{"compound": "Cr2TiO8", "space_group": "P-3m1", "system": "(0001) surface", "method": "HSE06, as a correction to r2SCAN+U+rVV10", "E_vac − E_VBM (HSE06) [eV]": 9.43, "EA (HSE06, most stable surface) [eV]": 6.65}